{"formula": "F atom elimination from TeOF upon gas-phase electron capture to leave the TeO⁻ anion", "xc": "r2SCAN-D4//ωB97X-D3(BJ)", "remark": "not checked against measurements", "thermochemical threshold energy at 0 K [eV]": 2.09}
{"formula": "F atom elimination from CHFI₂ upon gas-phase electron capture to leave the CHI₂⁻ anion", "xc": "ωB97M-V//ωB97X-D3(BJ)", "remark": "not checked against measurements", "thermochemical threshold energy at 0 K [eV]": 2.58}
{"formula": "gas-phase dissociative electron attachment e⁻ + ZrCp(NH2)3 → Zr(NH2)3 + Cp⁻", "xc": "B2GP-PLYP-D3(BJ)//ωB97X-D3(BJ)", "remark": "not checked against measurements", "thermochemical threshold energy at 0 K [eV]": 2.45}
{"formula": "the gas-phase dissociative ionization e⁻ + Si2H4 → Si2H3 + H⁺ + 2 e⁻", "case": "parent molecule: disilene", "xc": "r2SCAN-D4//ωB97X-D3(BJ)", "remark": "not checked against measurements", "thermochemical threshold energy at 0 K [eV]": 16.91}